formula & space group & system & theory & calculated band gap [eV] & expt. \\
\hline
ZrTaMoSi$_{6}$ (zirconium tantalum molybdenum silicide) & P2 & - & HISS+SOC & 0.00 & - \\
SrCaSe$_{6}$ (strontium calcium selenide) & P$\bar{4}$ & at the lattice parameters of SrCaS$_{6}$ & r2SCAN+SOC & 1.05 & - \\
In2N & R-3m & - & HSE & 0.00 & - \\
MgZn2CdS2Se2 & Pm & - & HSE & 2.61 & - \\
intermetallic YRh$_{2}$Zn$_{3}$ & P6/mmm & - & HISS & 0.00 & - \\
intermetallic Ti$_{3}$Au & P4/mmm & biaxially strained by +2% in the (001) plane, cell otherwise fixed & LDA+SOC & 0.00 & unstrained Ti3Au (A15, Pm-3n): band gap 0 eV (a metal, no gap) \\
intermetallic IrCuAl$_{4}$ & C2/m & - & HISS & 0.00 & - \\
MgSc$_{2}$CSn & P4/mmm & - & SCAN & 0.00 & - \\
Y2Cu3In & Cm & - & HSE & 0.00 & - \\
cubic Ca3AsBr3 & Pm-3m, cubic & - & DD-r2SCANH & 3.30 & - \\
HgLaAsO & P4/nmm & - & DD-RSH-CAM & 0.98 & - \\
Au$_{2}$CsCl$_{2}$I & P2$_{1}$/m & - & r²SCAN & 1.36 & - \\